First-principles data

| crystal | symmetry | system | theory | remark | result |
|---|---|---|---|---|---|
| Ca2SiO4 | P2_1/c | (001) face, top layer O, then 2 Ca | r²SCAN | - | outer atoms move out from slab middle (O) 0.02 Å |
| Mg0.938V0.062S | Fm-3m | randomly mixed alloy | HSE06 | - | computed band gap 3.04 eV |
| Ca3Si8P14 | P21/c | (010) surface, ending in Ca over P | r²SCAN | - | work function 3.98 eV |
| hexagonal GeO2 | - | defect pair of F replacing O and Hf replacing Ge | HSE06 | F_O–Hf_Ge(-1) has rearranged away from the named sites; shallow levels aren't counted | lowest stable charge -1 e |
| Ti4CrSi3 | I4/mcm | (110) face, top layer 2 Ti, then Si and, on the other side, top layer Cr2Si2, then 2 Ti | r²SCAN | - | mean surface energy 2.31 J/m²; mean tensile surface stress averaged over directions 1.0 N/m |
| tetragonal YNbO4 | - | H at an interstitial site | r2SCAN with HSE06 band edges | - | zero phonon line (hole capture at charge -1) 3.77 eV; relaxation energy (hole capture at charge -1) 2.43 eV; emission peak if radiative (hole capture at charge -1) 1.34 eV; emission width at 300 K (hole capture at charge -1) 0.93 eV |
| TlDyTe2 | R-3m | (0001) face, top layer a half-occupied layer of Tl, then Te | r2SCAN+rVV10 | - | surface energy 0.33 J/m² |
| Pd3P2S8 | P-3m1 | vanadium replacing Pd | r2SCAN+rVV10 with HSE06 band edges | - | emission width at 300 K (hole capture at charge 0) 0.29 eV |
| theta-TaN | - | (0001) face, top layer a half-occupied layer of N, then Ta | r²SCAN | - | surface energy 3.52 J/m² |
| monoclinic ZrO2 | P2_1/c | defect pair of Sc replacing Zr and Ta replacing Zr | HSE06 | - | binding energy (positive if they attract) (Fermi level at mid-gap) 0.24 eV; binding energy (positive if they attract) (Fermi level at the conduction band's bottom) 0.04 eV; binding energy (positive if they attract) (between neutral defects) 4.23 eV |
| CuAl(Te0.75S0.25)2 | I-42d | randomly mixed alloy | r2SCAN+rVV10 | - | volume 24.6 Å³ per atom |
| Cu3Ta7O19 | P63/m | neutral O vacancy, site 4e at 0 0 0.16, O-rich | r²SCAN | - | formation energy 4.60 eV |